At the rev-vdW-DF2//r²SCAN+rVV10 level, hydroxylated wurtzite ZnO(0001) (5.6 bridging OH per nm²) with adsorbed Si2Cl6 (coverage 0.92 per nm², reacted: split into Si2Cl5 (on O) and Cl (on Zn), 1 Si-Cl bond opened) (remark: not checked against measurements; the slab has an unscreened polarization field; other products may be lower) shows a reactive adsorption energy from the gas (negative if exothermic) of -3.36 eV. At the r²SCAN+rVV10 level, CF2/Si(111):F, with each top-layer Si bonded to a single F (coverage 0.87 per nm², reacted: CF3 (with F from the surface, on Si)) (remark: not checked against measurements; an idealized termination; other products may be lower) shows a reactive adsorption energy from the gas (negative if exothermic) of -1.41 eV. According to rev-vdW-DF2//r²SCAN+rVV10, SiMe3Cl adsorbed on bare β-Si3N4(10-10) (coverage 0.76 per nm², reacted: split into SiC3H9 (on N) and Cl (on Si), 1 Si-Cl bond opened) (remark: not checked against measurements; other products may be lower) has a reactive adsorption energy from the gas (negative if exothermic) of -3.63 eV. At the HSE06-D3//r²SCAN+rVV10 level, Si2H6 over fluorinated rutile TiO2(110) bearing F at 5.2 nm⁻² in terminal and 5.2 nm⁻² in bridging sites (coverage 0.87 per nm², reacted: split into SiH2F2 (with F2 from the surface, unbound) and SiH4 (unbound), 1 Si-H and 1 Si-Si bonds opened and 1 Si-H bond formed) (remark: not checked against measurements; electrons probably enter the slab's conduction band, so it's sensitive to the cell and method; depends on the slab's thickness; the surface is metastable, as it has a lower form; other products may be lower) shows a reactive adsorption energy from the gas (negative if exothermic) of -2.23 eV. According to rev-vdW-DF2//r²SCAN+rVV10, InMe3 adsorbed on AlN(0001), with three F for every four top Al atoms (coverage 1.00 per nm², reacted: split into InC2H6 (on Al and F) and CH3 (on Al), 1 In-C bond opened) (remark: not checked against measurements; the slab has an unscreened polarization field; other products may be lower) has a reactive adsorption energy from the gas (negative if exothermic) of -2.86 eV. According to r²SCAN+rVV10, SiMe3Cl adsorbed on GaN(0001), with H on three in four of the top Ga atoms (coverage 0.95 per nm², reacted: split into SiC3H9 (on H) and Cl (on Ga), 1 Si-Cl bond opened) (remark: not checked against measurements; the slab has an unscreened polarization field; other products may be lower) has a reactive adsorption energy from the gas (negative if exothermic) of -1.26 eV. According to rev-vdW-DF2//r²SCAN+rVV10, SF6 adsorbed at the bare (110) facet of GaAs (coverage 0.74 per nm², reacted: split into SF3 (unbound) and 3 × F (on Ga), 3 S-F bonds opened) (remark: the same calculation in r2SCAN+rVV10 missed its lab check; other products may be lower) has a reactive adsorption energy from the gas (negative if exothermic) of -2.91 eV. At the ωB97M-V//r²SCAN+rVV10 level, HCOOH adsorbed on fluorinated bixbyite In2O3(111), with 3.4 bridging F per nm² (coverage 0.56 per nm², reacted: split into CHO2 (on In) and H (on O), 1 O-H bond opened) (remark: not checked against measurements; other products may be lower) shows a reactive adsorption energy from the gas (negative if exothermic) of -1.95 eV. According to rev-vdW-DF2//r²SCAN+rVV10, InMe3 adsorbed on chlorinated α-Al2O3(0001), with 5.1 terminal Cl and 5.1 bridging OH per nm² (coverage 0.73 per nm², reacted: split into InC2H6Cl (with Cl from the surface, on Cl) and CH3 (on Al), 1 In-C bond opened) (remark: not checked against measurements; other products may be lower) has a reactive adsorption energy from the gas (negative if exothermic) of -0.91 eV. According to ωB97M-V//r²SCAN+rVV10, bare m-HfO2(-111) with adsorbed TaF5 (coverage 0.76 per nm², reacted: split into TaF4 (on Hf and O) and F (on Hf), 1 Ta-F bond opened) (remark: not checked against measurements; counts from the monomer, though the vapour can be largely dimers; other products may be lower) has a reactive adsorption energy from the gas (negative if exothermic) of -4.11 eV. At the rev-vdW-DF2 level, adsorbed Si2Cl6 on bare Pd(111) (coverage 0.95 per nm², reacted: split into SiCl3 (on Pd), 2 × Cl (on Pd) and SiCl (on Pd), 1 Si-Si and 2 Si-Cl bonds opened) (remark: the same calculation in r2SCAN+rVV10 missed its lab check; other products may be lower) shows a reactive adsorption energy from the gas (negative if exothermic) of -3.99 eV. At the RPBE-D3//r²SCAN+rVV10 level, H2O2 adsorption on clean Ia-3 Y2O3(111) (coverage 0.52 per nm², reacted: split into O2H (on Y) and H (on O), 1 O-H bond opened) (remark: other products may be lower) shows a reactive adsorption energy from the gas (negative if exothermic) of -2.38 eV. According to r²SCAN+rVV10, BCl3 adsorbed on an α-cristobalite SiO2(101) slab carrying 4.9 OCH3 per nm² (coverage 0.61 per nm², reacted: split into BCl2 (on O) and CH3Cl (with CH3 from the surface, unbound), 1 B-Cl bond opened) (remark: not checked against measurements; other products may be lower) has a reactive adsorption energy from the gas (negative if exothermic) of -1.25 eV.